First-principles data

Within optB86b-vdW, the (0001) surface of trigonal Fe2Ga3 (P-3m1) (19.5 Å film) is found to have a work function of 4.7 eV.

Within PBEsol, the point defect Si_Ga in CuAu-ordered Ga2PAs (under +1% of biaxial strain in the (001) plane, 6.25% Si) is found to have a lattice parameter along the a axis of 3.962 Å, a lattice constant c of 5.486 Å, a mean dopant–neighbour distance over the 4 closest atoms of 2.349 Å and a relative change in volume per atom of -0.169 %.

Within HSE06, the (11-20) surface of Ti4C2PSe (P-6m2) (8.0 Å film) (remark: doubtful: it includes the strain energy of another functional's geometry) is found to have a surface energy γ of 2.2 J m⁻².

Within HSE06, the (11-20) surface of hexagonal SrCuBi (P6_3/mmc) (9.2 Å film) is found to have a computed direct band gap of 0.914 eV.